Calculations on the reaction Ru(acac)3 → Ru(acac)2* + acac* (Ru(acac)3 = tris(acetylacetonato)ruthenium) at a full inhibitor layer of bis(dimethylamino)dimethylsilane (bound by SiMe2(NMe2)2 → SiC6H17N2* + ½ H2; 1.9 per nm²) on bare (0001) face of ruthenium (1.57 nm² cell, gas at 10 Pa) with transition-state theory on r2SCAN+rVV10 (remark: not checked against measurements; a structure isn't fully relaxed; a surface atom is drawn up, over an unknown barrier; from a constrained structure, not a true saddle; with estimated vibrations) yield a log10 of the pre-exponential factor for the reaction from the adsorbed state in s⁻¹ at 250 °C of 8.6 and a log10(k/s⁻¹) from the adsorbed state at 250 °C of -43.8.
Calculations on the reaction RuCp2 → C10H9Ru* + H* (by C-H scission, with the H going to the surface's O; RuCp2 = bis(cyclopentadienyl)ruthenium) on 0.50 ML O/W(110) in the (2×1) phase (3-fold hollow sites) (1.13 nm² cell, gas at 10 Pa) with transition-state theory on r2SCAN+rVV10 (remark: this method missed its lab check on sticking probabilities; with estimated vibrations) yield a log10 of the pre-exponential factor for the reaction from the adsorbed state in s⁻¹ at 250 °C of 12.1 and a log10(k/s⁻¹) from the adsorbed state at 250 °C of 7.5.
Calculations on the reaction [C6H6N]* + Ru(acac)2(CO)2 → [C6H6N]Ru(acac)2(CO)* + CO (Ru(acac)2(CO)2 = bis(acetylacetonato)dicarbonylruthenium) at a full inhibitor layer of aniline (bound by aniline → C6H6N* + ½ H2; 4.5 per nm²) on bare TiN(100) (1.78 nm² cell, gas at 10 Pa) with transition-state theory on r2SCAN+rVV10 (remark: not checked against measurements; from a constrained structure, not a true saddle; with estimated vibrations) yield a log10 of the pre-exponential factor for the reaction from the adsorbed state in s⁻¹ at 250 °C of 9.7 and a log10(k/s⁻¹) from the adsorbed state at 250 °C of -47.0.
Calculations on the reaction [C4H7O2]* + Hf(NMe2)4 → NMe2* + [C4H7O2]Hf(NMe2)3* (Hf(NMe2)4 = tetrakis(dimethylamido)hafnium) at a full inhibitor layer of butanoic acid (bound by nPrCOOH + OH* → C4H7O2* + H2O; 5.0 per nm²), less one molecule per cell, on a-HfO₂ (6.7 OH/nm²) (1.19 nm² cell, gas at 10 Pa) with transition-state theory on r2SCAN+rVV10 (remark: not checked against measurements; a higher saddle may lie on the way; from a constrained structure, not a true saddle; one patch of a glass that a learned potential made; with estimated vibrations) yield a log10 of the pre-exponential factor for the reaction from the adsorbed state in s⁻¹ at 250 °C of 9.2 and a log10(k/s⁻¹) from the adsorbed state at 250 °C of -20.1.